Formula & Space group & Case & Method & Remark & Result \\
\hline
Sc$_{3}$C$_{4}$ (scandium carbide) & No. 128 & Br$_\text{i}$ & DFT-r2SCAN & with one C atom pushed out of its site & partial atomic volume of a single added Br atom 29.6 Å3 \\
D022 titanium trialuminide & - & Br$_\text{i}$ & DFT-r2SCAN & - & partial atomic volume of a single added Br atom 30.1 Å3; total magnetic moment of the cell with one extra Br atom relative to the pristine cell 0.00 Bohr magnetons \\
Zr$_{3}$GaO (zirconium gallium oxide) & No. 63 & Br$_\text{i}$ & DFT-r2SCAN & - & partial atomic volume of a single added Br atom 31.7 Å3; total magnetic moment of the cell with one extra Br atom relative to the pristine cell 0.00 Bohr magnetons \\